Computed values

Calculations on PbSrSbBr (R3m) with DFT-LDA yield a formation enthalpy of -1.16 eV/atom.
With MACE-MPA-0 (machine-learned potential), we obtain for Li8SnSiO8 (No. 38) (remark: without LO-TO splitting) an ω_max(Γ) of 830 cm-1.